Compound; Space group; Case; Theory; Remark; Mean electron effective mass [electron masses]
monoclinic Y₃InAlN₅; Cm; -; DFT (r2SCAN); -; 0.43
orthorhombic KAlTi₂O₆; Pmm2; -; DFT (r2SCAN); doubtful; 2.98
YScAlN3; P3m1; -; DFT (PBE); -; 0.29
orthorhombic AsTaO₄; Cmmm; at 1.5 GPa; DFT (LDA); -; 0.31
orthorhombic Ge₂N₂O; Cmc2₁; -; DFT (PBE); -; 0.31
reidite (ZrSiO4); I41/a; -2% biaxial strain in the (100) plane; DFT (r2SCAN); doubtful; 3.91
Ba3O2Se; P-3m1; -; DFT (PBEsol); -; 0.44
orthorhombic SnPbSeTe; Pmn2₁; at 3 GPa; DFT (PBE); doubtful: the gap is so narrow that the bands may be inverted; 0.17
beta-NaFeO2-type ZnGeN₂; -; (001) plane strained biaxially by -3%; DFT (PBE); -; 0.19
tetragonal Hf₃ZrO₈; P-42m; -; revPBE; -; 0.90
orthorhombic HfZr₂TiO₈; C222; (001) plane strained biaxially by +3%; DFT (PBEsol); -; 0.92
rhombohedral Al₂AsSb; R3m; +1.6% (0001) biaxial strain, out-of-plane dimension fixed; DFT (PBE); doubtful: the gap is so narrow that the bands may be inverted; 0.06
tetragonal LaAgTa₂O₇; I-4m2; ε_[110] = -3%, uniaxial; DFT (PBEsol); -; 0.51
Ba2AlSbO6; P4/mmm; -; r²SCAN+D3(BJ)-ATM; -; 0.30
monoclinic W₂Mo₂S₅Se₃; Pm; ε_[100] = +1.2%, uniaxial; GFN1-xTB (tight binding); -; 0.83
tetragonal GaBP₂; P-4m2; -; DFT (r2SCAN); -; 0.26
monoclinic Cd₄SeTe₃; Cm; (100) plane strained biaxially by -2.4%; mBJ; -; 0.16
rhombohedral ScInGa₂O₆; R3; -; DFT (PBE); -; 0.29
hexagonal B₂NP; P-6m2; -; optB86b-vdW; -; 0.12
InTe; -; sheet, +1% equibiaxial in-plane strain; DFT (PBE); -; 0.14
tetragonal HfSi₄C₅; I-4; -; GLLB-SC; -; 0.93
tetragonal Ruddlesden-Popper Sr3Hf2O7; I4/mmm; -; DFT (PBEsol); -; 0.49
cubic NaBaTiBiO₆; F-43m; -; DFT (PBE); doubtful: the gap is so narrow that the bands may be inverted; 0.32
GaAl2P3; I-4m2; -; DFT (PBEsol); doubtful; 0.33